Calculated properties

Compound	Functional	Remark	Result
bilayer ThNI	r2SCAN+rVV10	-	interlayer separation energy 0.275 J/m^2; interfacial shear stiffness 17.7 GPa/nm; interlayer distance between facing atomic planes 3.06 Å
P-3m1 SnS2(0001) on R-3c Al2O3(0001)	r2SCAN+rVV10	-	work of interfacial separation 0.401 J/m^2; shortest film–substrate distance 2.71 Å; dipole potential step across the interface -0.729 eV
CrO2(101) [P4_2/mnm]/Au(111) [Fm-3m] interface, fit 3	r2SCAN+rVV10	-	work of interfacial separation 1.03 J/m^2; shortest film–substrate distance 2.18 Å; contact potential difference (CPD) 0.713 eV
InAs(110) [F-43m]/CdZnTe2(112) [P-4m2] [zincblende (110)] interface	r2SCAN+rVV10	-	work of interfacial separation 1.04 J/m^2; shortest film–substrate distance 2.44 Å; dipole potential step across the interface -0.0653 eV
I4/mmm Pt2Si(100) on Fm-3m TiC(100)	r2SCAN+rVV10	-	work of interfacial separation 2.53 J/m^2; shortest film–substrate distance 1.85 Å; contact potential difference (CPD) 0.802 eV
HgCdTe2(001) [P-4m2] [zincblende (100)]/InGaSb2(100) [P-4m2] [zincblende (110)] interface	r2SCAN+rVV10	-	work of interfacial separation 0.375 J/m^2; shortest film–substrate distance 2.68 Å; dipole potential step across the interface -0.000206 eV
AlInP2(100) [P-4m2] [zincblende (110)]/Ca3AsN(100) [Pnma] interface	r2SCAN+rVV10	-	work of interfacial separation 1.41 J/m^2; shortest film–substrate distance 1.84 Å; dipole potential step across the interface 3.99 eV
Sn(100) on TiO2(001) (anatase structure)	r2SCAN+rVV10	this method failed a lab check: a work of adhesion's change between two substrates	work of separation (WoS) 0.670 J/m^2; work of adhesion (capped at twice the metal surface energy) 0.671 J/m^2; wetting angle 82.5 °